Compound; Symmetry; System; Method; Remark; Result
orthorhombic ordered Hf₀.₅Zr₀.₅O₂; Cmmm; B interstitial; r²SCAN; "the spin is unsure; a lower state may be missing"; "unpaired-electron count n_unp at a net charge of +3 0.0; unpaired-electron count n_unp at a net charge of -3 0.0; unpaired-electron count n_unp at a net charge of -4 1; unpaired-electron count n_unp at a net charge of -5 0.0; m_loc(B), q = -4, PAW-sphere projection -0.03 Bohr magnetons"
SiClF₃ adsorbed on the Si-terminated Mo₅Si₃(110) surface; -; -; optB88-vdW//rev-vdW-DF2; the same calculation in rev-vdW-DF2 missed its lab check on binding energies; "harmonic free energy of adsorption at 10 Pa and 200 °C 0.80 eV; harmonic free energy of adsorption at 10 Pa and 300 °C 1.02 eV; harmonic free energy of adsorption at 10 Pa and 400 °C 1.25 eV"
bare α-Al2O3(0001); -; ligand transfer O* + CF4 → O-CF3* + F*, which hands F to a top Al atom (originally bonded to 3 O), 1.37 nm² cell; rev-vdW-DF2//r²SCAN+rVV10; not checked against measurements; "Ea from the adsorbed state 1.61 eV; transition-state energy relative to the separated reactants 1.30 eV; overall activation barrier (maximum energy increase from any state to a subsequent one) 1.61 eV"
gas-phase reaction SiCl2(NH2Me) → SiCl2 + MeNH2; -; -; ωB97M(2)//PBE0-D3(BJ); not checked against measurements; DH_298 (bond dissociation enthalpy) 108.9 kJ mol⁻¹
monoclinic ZrO2; P21/c; As on Zr's site, charge -2, spin 1/2, about C1 symmetry, nucleus: As with 2 O at 1.84 to 1.85 Å, part of the defect and with the most spin; HSE06; "this charge is never the stable one; the isotropic part lacks core polarization; in a test radical the isotropic part was over 25% off the all-electron value"; "smallest-magnitude principal value of the ⁷⁵As hyperfine tensor -401 MHz; principal HFCC A(⁷⁵As), intermediate in magnitude -416 MHz; ⁷⁵As A-tensor principal value A3 (ordered by increasing magnitude) 442 MHz"
dicobalt hexacarbonyl tert-butylacetylene adsorbed on bare Si(100), with buckled dimers (p(2×2)); -; molecular adsorption, coverage 0.42 nm⁻²; r²SCAN+rVV10; partly dissociated, with a bond stretched by over 18%; "deformation energy of the surface 0.96 eV; adsorbate deformation energy 5.79 eV; interaction energy of adsorbate and substrate frozen in their adsorbed geometries -9.20 eV; dispersion component of the adsorption energy from the nonlocal correlation functional -0.76 eV"
gaseous GaMe(OMe); -; name: methoxo(methyl)gallium; ωB97X-D3(BJ); -; "q_Hirshfeld(Ga) 0.39 e; q_Hirshfeld(CH₃) -0.12 e; Hirshfeld charge of the OMe group -0.28 e; Hirshfeld ρs(Ga) 0.69; Hirshfeld spin population of the methyl group 0.20; sum of Hirshfeld atomic spin populations over the methoxo ligand 0.11"
amorphous mixed oxide of indium, gallium and zinc in the atomic proportions 2:1:1; -; "Ga atom (bonded to 4 O; 3.97 Å from the defect) at an O vacancy holding one H (charge +1; as H on metal; the missing O was bonded to 2 In, 1 Ga and 1 Zn; nearest metals In at 2.1 Å, Zn at 2.2 Å, In at 2.2 Å, Ga at 2.5 Å and Zn at 3.0 Å)"; HSE06 on r²SCAN geometries; "such values missed their lab check; a learned potential made the glass; the sign means little, as η is near 1"; C_Q (e²qQ/h) of ⁷¹Ga 20.7 MHz
cubic IrAl; Pm-3m; freestanding 1.12-nm-thick (111)-oriented thin film, 13 atomic planes, both outermost planes Al, [10-1] transport at 300 K; PBEsol on rescaled r²SCAN geometries; not checked against measurements; "Sharvin conductance per unit width with EF shifted by -0.2 eV 9.63 G₀/nm; Sharvin conductance per unit width with EF shifted by -0.1 eV 8.97 G₀/nm; Sharvin conductance per unit width with EF shifted by +0.1 eV 7.16 G₀/nm; Sharvin conductance per unit width with EF shifted by +0.2 eV 6.98 G₀/nm"
gas-phase electron-impact dissociative ionization CF₂I + e⁻ → I⁺ + CF₂ + 2e⁻; -; -; B2GP-PLYP-D3(BJ)//ωB97X-D3(BJ); not checked against measurements; reaction threshold energy from thermochemistry at 0 K 11.09 eV
wurtzite aluminum nitride; P6₃mc; Ru-for-Al substitution, defects of charge +1 at 1 × 10²⁰ cm⁻³, no scattering by free electrons or holes; HSE06 (partly with r²SCAN force constants) + T-matrix and Boltzmann transport; "the same calculation in r2SCAN missed its lab check on dopants that give free carriers; the defect's scattering is probably a little low; from a small supercell, whose images affect the defect strongly"; "average phonon-defect scattering rate at 2 THz 4.4 ns⁻¹; average phonon-defect scattering rate at 3 THz 240 ns⁻¹; average phonon-defect scattering rate at 4 THz 180 ns⁻¹; average phonon-defect scattering rate at 6 THz 93 ns⁻¹; average phonon-defect scattering rate at 8 THz 82 ns⁻¹; average phonon-defect scattering rate at 12 THz 84 ns⁻¹"
aqueous [SiO(C2H5O2)(OH)2]⁻; -; "tetrahedral, singlet, ligand bound by 1 alcohol O, protonated at alcohol O; ligand, in any protonation state: ethylene glycol"; ωB97M-V/SMD//B3LYP-D4 with no outer waters; -; "E_HOMO -9.417 eV; LUMO energy level (E_LUMO, potentially a diffuse state) 0.852 eV; ΔE_solv (continuum model) -296.5 kJ mol⁻¹; electric dipole moment with respect to the center of mass 8.10 D"
α-cristobalite SiO₂(101) surface with 4.9 single silanol groups per nm²; -; "C atom (in a molecule with no bond to the surface; bonded to 2 H and 2 C) of intact adsorbed EtCOOH, surface coverage 0.61 nm⁻²"; HSE06 ΔSCF on r²SCAN+rVV10 geometries; its lab check passed, but had no case like this; C 1s binding energy (referenced to the vacuum level of the adsorbate-free surface, calibrated to one measured line) 291.17 eV
gas-phase reaction HfF4(PMe3) → HfF4 + PMe3; -; -; ωB97M-V//PBE0-D3(BJ); not checked against measurements; "DH_298 (bond dissociation enthalpy) 85.1 kJ mol⁻¹; ΔG_rxn at 298 K and 1 bar 42 kJ mol⁻¹; ΔG_rxn at 500 K and 1 bar 10 kJ mol⁻¹; ΔG_rxn at 700 K and 1 bar -22 kJ mol⁻¹"
gaseous CuOCl; -; -; r²SCAN-D4//ωB97X-D3(BJ); the singlet is spin-contaminated, so the true gap may be twice this; ES − ET 37.9 kJ mol⁻¹
cubic gold; Fm-3m; O interstitial; LAK + defect scattering theory; -; dilute-limit defect resistivity per at.% 6.36 μΩ cm per at.%
the gas-phase reaction AlEt2Cl → AlEt2 + Cl; -; -; a collision-limit estimate on r²SCAN-D4//PBE0-D3(BJ); not checked against measurements; "log10 of an upper bound on the high-pressure rate constant in s⁻¹ at 200 °C -39.0; log10 of an upper bound on the high-pressure rate constant in s⁻¹ at 300 °C -29.3; log10 of an upper bound on the high-pressure rate constant in s⁻¹ at 400 °C -22.4"
gas-phase reaction SiMe2(OMe)2 + HF → SiMeF(OMe)2 + CH4; -; -; CCSD(T)//PBE0-D3(BJ); -; enthalpy of reaction at 298 K -158.3 kJ mol⁻¹
O₂ on Si-terminated C54-TiSi₂(111); -; -; detailed balance with unit sticking on r²SCAN+rVV10//rev-vdW-DF2; "the same calculation in rev-vdW-DF2 missed its lab check on binding energies; some starts fell apart, so it may be short-lived"; "log₁₀ of the desorption rate coefficient in s⁻¹ at 200 °C -8.1; log₁₀ of the desorption rate coefficient in s⁻¹ at 300 °C -3.9; log₁₀ of the desorption rate coefficient in s⁻¹ at 400 °C -1.0"
cubic scandium trialuminide; Pm-3m; Sc randomly substituted for Al, 12.0 defects per 100 lattice sites, i.e. 16% of the Al sublattice; PBEsol; -; electronic density of states at the Fermi energy, N(EF) 0.64 states/(eV atom)
4-atom Ru cluster on the bare TiC(100) surface; -; before reaction with the surface; RPBE; "the same calculation in r2SCAN+rVV10 missed its lab check; a much lower form may have been missed; its magnetic state differs between methods"; energy of the heaped or upright form less the flat-lying form 2.61 eV
C; Fd-3m; N on C's site next to Si on C's site, charge +1, atom: N with 3 C at 1.54 Å and 1 Si at 1.72 Å, part of the defect; r²SCAN ΔSCF; such values missed their lab check; "N 1s BE shift referenced to the nitrogen-on-carbon defect with charge +1 -0.77 eV; initial-state contribution to the N 1s core-level shift relative to substitutional N on the C site in charge state +1 -1.08 eV; final-state contribution to the N 1s core-level shift relative to N on the C site in charge state +1 0.31 eV"
amorphous InGaZnO4 (cooled at 270 K/ps); -; "Zn atom (bonded to 4 O; 3.82 Å from the defect) at an O vacancy holding one H (charge -1; as H on metal; the missing O was bonded to 2 In and 1 Ga; nearest metals Ga at 1.6 Å, In at 2.1 Å, In at 2.7 Å, Ga at 3.5 Å and Ga at 3.6 Å)"; LAK on r²SCAN geometries; "such values missed their lab check; a learned potential made the glass; it may ionize in a larger cell; metals trap two of the electrons, and in HSE06 such forms are almost never as stable as charge +1"; ⁶⁷Zn C_Q 13.3 MHz
Si-H cleavage by OH⁻(aq) in SiH(SiH₃)₂-H (cluster model for Si); -; 4 additional explicit water molecules, 1 M etchant, associative mechanism; r²SCAN-D4/SMD//B3LYP-D4; this method missed its lab check; "Δ‡G at 25 °C (greatest increase from the reactants or any preceding local minimum) 65.0 kJ mol⁻¹; log10 of the per-bond transition state theory rate in s⁻¹ at 25 °C in 1 M etchant 1.4"
superlattice of alternating rutile TiO₂ and ZrO₂ layers in the (001) orientation; -; 1 and 1 cation planes in turn, stress-free, space group Cmc21, the ideal rutile cell's axes a ≤ b; r²SCAN+rVV10; "not checked against measurements; undoped rutile TiO2 comes out much too soft"; "average a-axis polar displacement of titanium atoms 0.000 Å; average b-axis polar displacement of titanium atoms 0.000 Å; average c-axis polar displacement of titanium atoms 0.231 Å"
amorphous HfO2 with 6.7 F per nm²; -; reaction Hf(NH3)2* + 4 F* → Hf vacancy + HfF4(NH3)2(g) at a top Hf atom (originally bonded to 5 F and 1 O), 1.19 nm² cell; r²SCAN+rVV10; "not checked against measurements; a state may be metastable; one patch of a glass that a learned potential made; the surface is metastable, as it has a lower form"; etch product desorption energy 4.45 eV
solid Ir(C5Me5)(C6H6); -; molecular solid, P-1, 4 f.u. per primitive cell; rev-vdW-DF2; -; "average iridium–carbon bond length 2.199 Å; shortest intermolecular C···H distance 2.68 Å; smallest intermolecular H–H separation 2.11 Å; smallest intermolecular C–C separation 3.43 Å; shortest intermolecular Ir···C distance 4.37 Å"
free-standing (010) nanosheet of β-Ga₂O₃ (C2/m) containing 7 layers of cations; -; indexed with a = 12.2 Å, b = 3.0 Å, c = 5.8 Å, no adsorbates; one-shot HSE06 on r²SCAN+rVV10 orbitals and geometries; "not checked against measurements; it may have no barrier to the lower form; only metastable; the k-mesh can miss a band edge"; "electron affinity from the bulk band edge for the surface with the higher vacuum level 4.44 eV; Eea relative to the bulk conduction-band edge (face with the lower vacuum energy) 4.25 eV"
niobium substituted for tantalum at the 180° domain wall on the (11-20) plane of LiTaO₃ (space group R3c); -; Y-type domain wall, defect charge 0, position (0.5, 0.5, 0.5) referred to the paraelectric parent's rhombohedral cell, one defect per 81 Å² in the wall plane; r²SCAN+rVV10; not checked against measurements; "defect binding energy at the domain wall, where positive values favor binding -0.006 eV; energy difference between the two domains (absolute value) 0.000 eV"
Ge–Ge bond scission by OH⁻ in water for the germanium model cluster GeH₂(OH)–GeH₃; -; 3 additional explicit water molecules, 1 M etchant, associative mechanism; r²SCAN-D4/SMD//B3LYP-D4; "this method missed its lab check; the change with temperature is unreliable; ωB97M-V's barriers for Ge and SiGe are far above those from measured etch rates"; log10 of the per-bond transition state theory rate in s⁻¹ at 80 °C in 1 M etchant 1.1
cubic rhodium; Fm-3m; Au_Rh at the ISF on the (111) plane; PBEsol on r²SCAN geometries; not checked against measurements; segregation energy at the site closest to the fault plane (negative = bound) -0.023 eV
interstitial H at the Σ7 (321)[-111] symmetric tilt grain boundary in CsCl-type NiAl; -; 1.09 solute atoms per nm²; PBEsol; not checked against measurements; minimum E_seg with respect to an equivalent bulk NiAl site (negative if bound) -0.51 eV